Simulation summary

Q: What does r2SCAN meta-GGA give for S_i migration in vanadium disilicide (space group P6222, #180) (kick-out of Si by S, rate-limiting saddle for 3D diffusion, S coordinated by 2 V + 3 Si)?
A: The nearest S–V separation is 2.03 Å, the nearest S–Si separation is 2.06 Å, the distance between the S atom and the closest V site of the perfect lattice is 1.49 Å and the jump length λ of the sulfur atom is 1.19 Å.